Simulation summary

cubic NaSrSb in #216 | M05 | computed bandgap energy 3.4 eV
monoclinic YScC3N6 in #8, 1 + 1 superlattice | HSE06 | computed bandgap energy 3.2 eV
SiP, 2D sheet | HSEsol | computed bandgap energy 2.1 eV
InSn in P4/mmm, 3 + 3 superlattice | r2SCAN | computed bandgap energy 0.0 eV; vs experiment: InSn (phase not stated): band gap 0 eV (a metal, no gap)
CaTlSCl, 2D sheet, two layers, turned 180°, Tl over S | HSE12s | computed bandgap energy 1.4 eV
orthorhombic Co2NiCuAl2In2 in #25, 1 + 1 superlattice | PBEsol | computed bandgap energy 0.0 eV
orthorhombic AgAuCu4 in #38, 1 + 1 superlattice | PBEsol | computed bandgap energy 0.0 eV
RbTlF2 in Pmma, 4 + 4 superlattice | LDA | computed bandgap energy 1.8 eV
Po3Bi2, 2D sheet, two layers, turned 180°, Po over Po | r2SCAN+D3(BJ) | computed bandgap energy 0.4 eV
monoclinic Mg3Cd3S2Te4 in #8 | WC | computed bandgap energy 1.0 eV
Ti3S in Cmcm | HSE06 | computed bandgap energy 0.0 eV; vs experiment: Ti3S (phase not stated): band gap 0 eV (metallic, no gap)
hexagonal NpAlGa in #191, 2 + 2 superlattice | HSE06 | computed bandgap energy 0.0 eV
La2Y2GePTe2 in Cmmm, 3 + 3 superlattice | optB88-vdW | computed bandgap energy 0.0 eV
Cu4TiGeSe3S3 in Cm, 1 + 1 superlattice | SCAN | computed bandgap energy 0.2 eV
tetragonal Nb2S in #129 | HSE06+D3(BJ) | computed bandgap energy 0.0 eV
hexagonal Pd2S in #194 | optPBE-vdW | computed bandgap energy 0.0 eV
monoclinic CoNiSi2 in #11, 2 + 2 superlattice | PBEsol | computed bandgap energy 0.0 eV
monoclinic BiSbNb2O8 in #8, 1 + 1 superlattice | PBEsol | computed bandgap energy 2.0 eV
orthorhombic Y2GaSn2 in #71 | HSE06 | computed bandgap energy 0.0 eV
orthorhombic Ta5V5Ru2 in #47, 1 + 1 superlattice | HSE06 | computed bandgap energy 0.0 eV
NbSeTe, 2D sheet, two layers, turned 180°, Se over a hollow | r2SCAN+D3(BJ) | computed bandgap energy 0.0 eV
tetragonal Pd2AgHg in #123 | HSE06 | computed bandgap energy 0.0 eV
orthorhombic ordered Sr1.5Ca1.5Zn in #51, 2 + 2 superlattice | PBEsol | computed bandgap energy 0.0 eV
U2SbAsSe2 in P-4m2, 1 + 1 superlattice | HSE06 | computed bandgap energy 0.0 eV
orthorhombic Rb2MnBr2Cl2 in #35, 2 + 2 superlattice | DD-r2SCANH (remark: not the ground state) | computed bandgap energy 5.7 eV
trigonal CaMgZn2O2S2 in #156, 2 + 2 superlattice | sX-LDA | computed bandgap energy 2.4 eV
rock-salt InAs in Fm-3m | HSE12 | computed bandgap energy 0.0 eV; vs experiment: InAs (zincblende, F-43m): band gap 0.36 eV (298 K)
rhombohedral ordered PbCdS1.5Se0.5 in #160 | LDA | computed bandgap energy 0.6 eV
tetragonal SrMg2CuIn in #107 | HSE06 | computed bandgap energy 0.0 eV
tetragonal Li2Au2Ni in #123, 1 + 1 superlattice | PBEsol | computed bandgap energy 0.0 eV
rhombohedral Po3P2 in #166 | HSE06+D3(BJ) | computed bandgap energy 0.0 eV
tetragonal ordered HfCuSn0.5Si0.5P in #115 | HSE06 | computed bandgap energy 0.0 eV